Simulation summary

When a Ga-for-Al substitution (GaAl) in intermetallic Sc3Pt2Al in C2/m, monoclinic (1 in 6) is calculated with r2SCAN+SOC, the DOS within ~0.4 eV of E_F is 0.559 states/eV per atom. When Ba4Cd2As3P in Cm, monoclinic is calculated with PET-OMat-S (machine-learned potential), the arithmetic mean of the Voigt and Reuss shear moduli is 14.43 GPa, the E_Hill is 38.28 GPa, the highest Gamma-point phonon wavenumber of the calculated cell is 222.4 cm⁻¹, the mixing enthalpy with respect to Ibam Ba2CdAs2 and Ibam Ba2CdP2 is 1.225 meV per atom, the isotropic Poisson ratio (VRH) is 0.327 and the longitudinal sound velocity v_l (polycrystalline) is 3.293 km/s.